At the HSE06+D3 level, AgBi4Te7 (P-3m1) shows a net magnetic moment μ of 0.00 μ_B/atom. At the r2SCAN level, Ti5Ni3 (P4/mmm) (remark: the magnetic order is undecided) shows a net magnetic moment μ of 0.00 μ_B/atom. At the r2SCAN+rVV10 level, Cd4Te3Se (P-43m) shows a net magnetic moment μ of 0.00 μ_B/atom. According to r2SCAN+rVV10, ordered Mg0.5Hg0.25Zn0.25Se (I-42m) has a net magnetic moment μ of 0.00 μ_B/atom. According to PBEsol, AuTl8 (I4/mmm) has a net magnetic moment μ of 0.00 μ_B/atom. At the r2SCAN level, La4AuTe3 (Cmmm) (remark: the magnetic order is undecided) shows a net magnetic moment μ of 0.09 μ_B/atom. According to PBEsol, SrSc2O2 (I4/mmm) has a net magnetic moment μ of 0.00 μ_B/atom. According to r2SCAN+rVV10, MgAg5Hg2 (Pbam) has a net magnetic moment μ of 0.00 μ_B/atom. At the r2SCAN level, Y5P4Se (Immm) shows a net magnetic moment μ of 0.00 μ_B/atom. According to r2SCAN, Ho6NpO12 (R-3) (remark: 4f moments left out; the magnetic order is undecided) has a net magnetic moment μ of 0.05 μ_B/atom. At the r2SCAN+D3 level, Sb2TeSe2 (R-3m) shows a net magnetic moment μ of 0.00 μ_B/atom. According to r2SCAN, CaMgTl (P-62m) has a net magnetic moment μ of 0.00 μ_B/atom. At the r2SCAN level, Nb3Mo5 (Im-3m) shows a net magnetic moment μ of 0.00 μ_B/atom. According to r2SCAN+rVV10, Nd5ThSb6 (C2/m) (remark: 4f moments left out) has a net magnetic moment μ of 0.00 μ_B/atom. According to r2SCAN, rosiaite (PbSb2O6) has a net magnetic moment μ of 0.00 μ_B/atom. At the r2SCAN level, PdAg4 (C2/m) shows a net magnetic moment μ of 0.00 μ_B/atom. At the r2SCAN+U level, BaV3O8 (P21/m) shows a net magnetic moment μ of 0.00 μ_B/atom. At the HSEsol level, ordered In0.5Al0.5Se (I4/mcm) shows a net magnetic moment μ of 0.00 μ_B/atom. At the r2SCAN level, Ni7Al (Fm-3m) shows a net magnetic moment μ of 0.50 μ_B/atom. According to r2SCAN, Na2CuP (Cmcm) has a net magnetic moment μ of 0.00 μ_B/atom. At the HSE06 level, monoclinic Y2MoO6 shows a net magnetic moment μ of 0.00 μ_B/atom. At the r2SCAN+D4 level, CdMoTeO6 (P-421m) shows a net magnetic moment μ of 0.00 μ_B/atom. According to r2SCAN, Pd5InAl2 (I4/mmm) has a net magnetic moment μ of 0.00 μ_B/atom. At the r2SCAN+U level, Cu2Sc2O5 (Pna21) shows a net magnetic moment μ of 0.00 μ_B/atom. At the r2SCAN level, Pt3Pb2Te2 (Pmmn) shows a net magnetic moment μ of 0.00 μ_B/atom. According to r2SCAN, Bi6TeO12 (R-3) has a net magnetic moment μ of 0.00 μ_B/atom. According to r2SCAN, CsCl-type YSb (Pm-3m) has a net magnetic moment μ of 0.00 μ_B/atom. According to HSE06, ordered In0.5Al0.5N (Pna21) has a net magnetic moment μ of 0.00 μ_B/atom. According to r2SCAN, Ti3Mn2Hg (P4/mmm) has a net magnetic moment μ of 0.00 μ_B/atom. According to r2SCAN+rVV10, AgAsSe2 (R-3m) has a net magnetic moment μ of 0.00 μ_B/atom. At the HSE06+D3 level, ordered Hg0.5Cd0.5Te0.5Se0.5 (R3m) shows a net magnetic moment μ of 0.00 μ_B/atom. At the HSE06 level, NaInTe2 (I4/mcm) shows a net magnetic moment μ of 0.00 μ_B/atom.